Simulation summary

Crystal & Space group & System & Functional & Remark & Result \\
\hline
Ti$_6$PtTe$_2$ & P$\bar{6}$2m & neutral antisite Pt on the Te sublattice ($\mathrm{Pt_{Te}}$), supercell of 27 atoms & optB88-vdW & - & electronic density of states near the Fermi level (within about 0.4 eV) 1.005 states/eV per atom \\
RbGdO2 & R-3m & - & DFT-r2SCAN & - & net magnetization 1.75 Bohr magnetons per atom \\
Sr$_2$Au$_4$InGa$_3$ & P$\bar{4}$m2 & neutral interstitial Au ($\mathrm{Au_{i}}$), vs. pure elements, 30 atoms/cell & MACE-MPA-0 (machine-learned potential) & - & E$_f$ 0.61 eV \\
Co2GaGe & Fm-3m & - & DFT-r2SCAN & doubtful: it includes the strain energy of another functional's geometry & formation energy from the elements -0.10 eV per atom \\
GeSb$_2$SeTe$_3$ & Pm & isolated sheet, 1-layer-thick film & HSE06@PBE & - & calculated minimum vertical band gap 0.985 eV \\
HfZr2CN2 & I4/mmm & Si substituting for C, 1 in 5 & DFT-HSE06 & - & energy of substitution 3.93 eV \\
YRh$_2$Sn & P4/mmm & - & SG4 & - & electronic density of states near the Fermi level (within about 0.4 eV) 0.602 states/eV per atom \\
CoPd & P3m1 & Zn at the Co position ($\mathrm{Zn_{Co}}$) (site 1 of 6), 16.7% Zn doping & r²SCAN+rVV10 & - & electronic density of states near the Fermi level (within about 0.4 eV) 0.831 states/eV per atom; spin polarization P close to the Fermi level -53.32 %; M$_{tot}$ per cell 11.41 Bohr magnetons; largest on-site spin moment 2.114 Bohr magnetons \\